Simulation summary

HSE06 gives Cl5Fr2Mn (I4mm) a calculated least direct gap of 2.32 eV and a calculated band gap with spin-orbit coupling of 2.02 eV.

r2SCAN gives Ag3ScY4 (Pmmm) (remark: metallic, and in good metals electrons carry most of the heat) a bulk over shear modulus of 2.57, a longitudinal sound speed of 3.93 km/s, a transverse sound speed of 1.99 km/s, a mean sound speed of 2.23 km/s, a Debye temperature of 228 K and a minimum lattice thermal conductivity of 0.52 W/(m K).